Calculated properties

Task: estimate the r2SCAN result for silicon on the indium site with added hydrogen near the interface of a-HfO$_2$ on a-In$_3$GaZn$_2$O$_8$ (in the amorphous In$_3$GaZn$_2$O$_8$, 3.3 Å away from interface 1) (remark: one site in one model; shallow levels aren't counted).
Answer: stable defect charge from VBM to CBM of amorphous In$_3$GaZn$_2$O$_8$ 2 e